Computed values

With r²SCAN+rVV10 shifted to the HSE06 gap, we obtain for K₄P₂PdS₈ (P1̄, #2) an absorption threshold for vertical transitions at α = 1 μm⁻¹ of 2.98 eV, a calculated optical absorption onset relative to E_g of 0.15 eV, an absorption threshold for vertical transitions at α = 10 μm⁻¹ of 3.93 eV, a direct absorption coefficient at 589 nm of 0.00 per μm and an ideal solar conversion efficiency of a 0.5 micron thick PV cell without phonon-assisted absorption of 4.4 %.

With r²SCAN+rVV10 shifted to the HSE06 gap, we obtain for Nd[B(OH)₄](SO₄)·2H₂O (P2₁/m, #11) (remark: 4f levels left out) an absorption threshold for vertical transitions at α = 1 μm⁻¹ of 8.14 eV, a calculated optical absorption onset relative to E_g of 0.70 eV, an absorption threshold for vertical transitions at α = 10 μm⁻¹ of 8.68 eV, a direct absorption coefficient at 589 nm of 0.00 per μm and an ideal solar conversion efficiency of a 0.5 micron thick PV cell without phonon-assisted absorption of 0.0 %.

Calculations on C₃₂H₂₈Ag₂F₂N₂O₄ (P1̄, #2) with r²SCAN+rVV10 shifted to the HSE06 gap yield an absorption threshold for vertical transitions at α = 1 μm⁻¹ of 4.25 eV, a calculated optical absorption onset relative to E_g of 0.62 eV, an absorption threshold for vertical transitions at α = 10 μm⁻¹ of 4.62 eV, a direct absorption coefficient at 589 nm of 0.00 per μm and an ideal solar conversion efficiency of a 0.5 micron thick PV cell without phonon-assisted absorption of 0.1 %.

With r²SCAN+rVV10 shifted to the HSE06 gap, we obtain for sodium strontium gold selenide (NaSrAuSe₂) (P2/c, #13) an absorption threshold for vertical transitions at α = 1 μm⁻¹ of 3.39 eV, a calculated optical absorption onset relative to E_g of 0.42 eV, an absorption threshold for vertical transitions at α = 10 μm⁻¹ of 3.61 eV, a direct absorption coefficient at 589 nm of 0.00 per μm and an ideal solar conversion efficiency of a 0.5 micron thick PV cell without phonon-assisted absorption of 1.6 %.

With r²SCAN+rVV10 shifted to the HSE06 gap, we obtain for C₇H₉NO₂ (P1̄, #2) an absorption threshold for vertical transitions at α = 1 μm⁻¹ of 4.82 eV, a calculated optical absorption onset relative to E_g of 0.04 eV, an absorption threshold for vertical transitions at α = 10 μm⁻¹ of 5.01 eV, a direct absorption coefficient at 589 nm of 0.00 per μm and an ideal solar conversion efficiency of a 0.5 micron thick PV cell without phonon-assisted absorption of 0.0 %.

Calculations on BiAlO3 (Pnma) with r²SCAN shifted to the HSE06 gap + SOC yield an absorption threshold for vertical transitions at α = 1 μm⁻¹ of 3.10 eV, a calculated optical absorption onset relative to E_g of 0.18 eV, an absorption threshold for vertical transitions at α = 10 μm⁻¹ of 3.49 eV, a direct absorption coefficient at 589 nm of 0.00 per μm and an ideal solar conversion efficiency of a 0.5 micron thick PV cell without phonon-assisted absorption of 3.1 %.

Calculations on Na₃O₃SeV (R3c, #161) with r²SCAN shifted to the HSE06 gap yield an absorption threshold for vertical transitions at α = 1 μm⁻¹ of 4.09 eV, a calculated optical absorption onset relative to E_g of 0.00 eV, an absorption threshold for vertical transitions at α = 10 μm⁻¹ of 4.12 eV, a direct absorption coefficient at 589 nm of 0.00 per μm and an ideal solar conversion efficiency of a 0.5 micron thick PV cell without phonon-assisted absorption of 0.0 %.

Calculations on InAs3O9 (Cc) with r²SCAN shifted to the HSE06 gap yield an absorption threshold for vertical transitions at α = 1 μm⁻¹ of 5.08 eV, a calculated optical absorption onset relative to E_g of 0.54 eV, an absorption threshold for vertical transitions at α = 10 μm⁻¹ of 5.72 eV, a direct absorption coefficient at 589 nm of 0.00 per μm and an ideal solar conversion efficiency of a 0.5 micron thick PV cell without phonon-assisted absorption of 0.0 %.